Computed values

| formula | space group | method | remark | B (HSE06) [GPa] | elastic shear modulus μ at the HSE06 level [GPa] | elastic modulus E at the HSE06 level [GPa] |
|---|---|---|---|---|---|---|
| As2CeLi2 | P-3m1, No. 164 | HSE06 | - | 53 | 34 | 85 |
| Ba5La3Se8 | R-3m, No. 166 | HSE06 | - | 50 | 28 | 71 |
| AlGa2InO6 | P-1, No. 2 | HSE06 | - | 170.1 | 79 | 206 |
| tetragonal Cu2S | - | HSE06 | - | 88 | 24 | 66 |
| GeHf3O8 | I-42m, No. 121 | HSE06 | - | 228 | 50 | 140 |
| MgO6Pt3 | Cmmm, No. 65 | HSE06 | - | 222.1 | 88 | 233 |
| Rb6Na2MnW6O24·12H2O | R-3m, No. 166 | HSE06 | - | 33 | 12 | 33 |
| AlAsO3 | R-3, No. 148 | HSE06+D3 | relaxed again to a c axis 16% shorter than its try's | 63 | 39 | 96 |